{"formula": "GaAs", "sg": "F-43m, #216", "case": "ordered alloy with Ge on 1 of 8 Ga sites, modeled as electrically neutral Ga7GeAs8 in a F-43m cell", "xc": "DFT (r2SCAN)", "remark": "good to about 1 Å³", "volume change per Ge atom (from the pure host) [Å³]": 6.9}
{"formula": "nitrogen on the oxygen site near the interface of SiO2 on polar-face GaN", "case": "amorphous SiO2 on GaN(000-1) (N face), interface no. 2, 2.6 Å from the interface into the SiO2, site with 2 Si nearest neighbours", "xc": "TASK", "remark": "one site in one model; shallow levels aren't counted; includes a wider rearrangement of the stack; a more oxidized form may be more stable", "stable charge with the Fermi level at the VBM of GaN [e]": 3, "stable charge with the Fermi level at the CBM of GaN [e]": -1}